DFT results

Compound & Case & Theory & Remark & Result \\
\hline
amorphous SiO2 with 4.1 OH per nm² & (1-ethyl-1,4-cyclohexadiene)(ethylbenzene)ruthenium adsorbed on a full inhibitor layer of acetic acid (bound by AcOH + OH* → C2H3O2* + H2O; 3.4 per nm²), less one molecule per cell,, 1.45 nm² cell & transition-state theory on r2SCAN+rVV10 & not checked against measurements; crowded by its periodic images; one patch of a glass that a learned potential made; the slab has a lower form; with estimated vibrations & Ea(molecular desorption, 250 °C) in the Arrhenius rate law 0.69 eV; log10 of the pre-exponential for desorption of the adsorbed molecule without reaction, in s⁻¹, at 250 °C 19.1; 150 °C rate constant for desorption as the intact molecule, as log10(k/s⁻¹) 10.8; 250 °C rate constant for desorption as the intact molecule, as log10(k/s⁻¹) 12.4 \\
InGaZnO4 (amorphous) & O atom (bonded to 2 Ga and 2 Zn; 3.48 Å from the defect) at an O vacancy (charge 0; the missing O was bonded to 2 In, 1 Ga and 1 Zn; nearest metals In at 1.9 Å, Zn at 2.0 Å, Ga at 2.0 Å, In at 2.1 Å and Zn at 3.3 Å) & HSE06 on r2SCAN geometries & such values missed their lab check; a learned potential made the glass; the sign means little, as η is near 1 & C_Q(¹⁷O) -3.71 MHz \\
the reaction SiC* → C* + Si* on Ru(0001) & - & RPBE//rev-vdW-DF2 & - & intrinsic activation energy of the surface step, from the adsorbed reactant 0.39 eV \\
breakup of free (CH2SiH3)2⁺ into the SiH3⁺ fragment ion and its neutral partner SiH3CH2CH2 & parent molecule: 1,4-disilabutane & ωB97M-V//ωB97X-D3(BJ) & not checked against measurements & 0 K dissociation energy 2.42 eV \\